Within DFT-r2SCAN, Ba₂Cr₃NiAs₄ (P1̄) is found to have a formation energy of -0.7 eV per atom.